formula  symmetry  case  functional  result
Sn₂SiGeO₈  P1, No. 1  -  PBE0  computed direct gap E_g,dir 5.039 eV
Fe4Co3Pt  Cmmm  +1% uniaxial strain along [010]  GGA-PBEsol  longest Fe bond length in the first coordination shell 2.859 Å; average Poisson strain -0.344 %